First-principles data

crystal, symmetry, theory, E_f [eV/atom]
RhPdP, "P4/nmm, no. 129", SCAN+rVV10, -0.69